First-principles data

rev-vdW-DF2 run on SnZn3Te4 (space group P4/mmm, tetragonal) (remark: doubtful) finished: density of electronic states g(E) within roughly 0.2 eV on either side of the Fermi level = 0.346 states/eV per atom
PBEsol run on Mo2AsP (space group P-6m2) finished: density of electronic states g(E) within roughly 0.2 eV on either side of the Fermi level = 0.427 states/eV per atom, mean magnitude of the group velocity on the Fermi surface = 5.774 10⁵ m/s, Voigt–Reuss–Hill shear modulus = 128.7 GPa, Hill-averaged Young's modulus = 323.0 GPa, elastic stiffness coefficient c11 = 325.8 GPa, elastic stiffness coefficient c12 = 125.3 GPa
PBE run on B2 RuGa (space group Pm-3m, cubic) finished: density of electronic states g(E) within roughly 0.2 eV on either side of the Fermi level = 0.944 states/eV per atom, mean magnitude of the group velocity on the Fermi surface = 4.610 10⁵ m/s, orientationally averaged unscreened plasma frequency = 7.315 eV, bulk resistivity × MFP, directional mean = 5.816 10⁻¹⁶ Ω m²
r²SCAN+rVV10 run on CuCdSe2 (space group R3m) finished: density of electronic states g(E) within roughly 0.2 eV on either side of the Fermi level = 0.566 states/eV per atom, mean magnitude of the group velocity on the Fermi surface = 4.058 10⁵ m/s
r2SCAN run on Bi2SbS3 (space group P-3m1, trigonal) finished: density of electronic states g(E) within roughly 0.2 eV on either side of the Fermi level = 0.509 states/eV per atom
vdW-DF-cx run on InAlTe3 (space group Cm, monoclinic) finished: density of electronic states g(E) within roughly 0.2 eV on either side of the Fermi level = 0.272 states/eV per atom
PBEsol run on CrMoN2 (space group Pmm2, orthorhombic), with the lattice vectors of WMoN2 finished: density of electronic states g(E) within roughly 0.2 eV on either side of the Fermi level = 0.827 states/eV per atom, spin polarisation of the electronic states near the Fermi level = 32.64 %, largest local magnetic moment (spin contribution) = 1.114 μ_B
LDA run on NbMoS4 (space group P-6m2, hexagonal), ε_[11-20] = +0.5%, uniaxial finished: density of electronic states g(E) within roughly 0.2 eV on either side of the Fermi level = 0.435 states/eV per atom
PBE run on LiAg2Al (space group Fm-3m), on the lattice of LiAg2In finished: density of electronic states g(E) within roughly 0.2 eV on either side of the Fermi level = 0.294 states/eV per atom, mean magnitude of the group velocity on the Fermi surface = 11.64 10⁵ m/s
PBE run on NbMoAs2 (space group Pmm2, orthorhombic), under biaxial strain of +2% in the (010) plane finished: density of electronic states g(E) within roughly 0.2 eV on either side of the Fermi level = 0.448 states/eV per atom, mean magnitude of the group velocity on the Fermi surface = 3.560 10⁵ m/s
LDA run on Sc3TlB (space group Pm-3m), at 6 GPa finished: density of electronic states g(E) within roughly 0.2 eV on either side of the Fermi level = 1.020 states/eV per atom
PBEsol run on Ti3V2N5 (space group Immm, orthorhombic), uniaxial ε_[100] = -1.5%, ε⊥ = 0 finished: density of electronic states g(E) within roughly 0.2 eV on either side of the Fermi level = 0.600 states/eV per atom, energy difference ΔE with respect to the unstrained lattice = 3.645 meV/atom, uniaxial normal stress (compression negative) = -8.596 GPa